Calculated properties

MACE-MPA-0 (machine-learned potential) predicts that CaNiPdGeSi [P4/nmm, no. 129] (1/1 SL) has an incompressibility of 90 GPa.
PET-OMAD-S (machine-learned potential) predicts that Sr2InSi [Amm2] has an incompressibility of 34 GPa.
PET-OMat-S (machine-learned potential) predicts that Ir3PtCo2 [P3m1, no. 156] has an incompressibility of 261 GPa.
PET-OMat-S (machine-learned potential) predicts that KAu2As [I-42d, no. 122] has an incompressibility of 24 GPa.
DFT-PBEsol predicts that AlB2-type HfB2 has an incompressibility of 262 GPa. Experimentally, it has a bulk modulus of 210 GPa (298 K, derived from measured Young's and shear moduli; common value for TiB2, ZrB2 and HfB2).
Stillinger-Weber (force field) predicts that Cd3Hg3S4Se2 [P1, no. 1] (1/1 SL) has an incompressibility of 60 GPa.
PET-OMat-S (machine-learned potential) gives Sr3Ca3SeTeS4 [C2] (2 + 2 superlattice) an incompressibility of 46 GPa.
MACE-MPA-0 (machine-learned potential) gives TaMoC2 [P-6m2, no. 187] (1/1 SL) an incompressibility of 361 GPa.